Computed values

* Sb2AsS2 in C2/m, +0.75% biaxial strain in the (001) plane: HSE06+D3 lattice parameter along the a axis 10.88 Å, cell length b 3.962 Å, c lattice constant 12.43 Å, ρ 5.230 g/cm³, mean nearest-neighbor separation 2.450 Å, distance from sulfur to the closest atom in its first coordination shell 2.425 Å; vs observed: unstrained Sb2AsS2 (pääkkönenite, C2/m): density = 5.21 g/cm³ (X-ray density)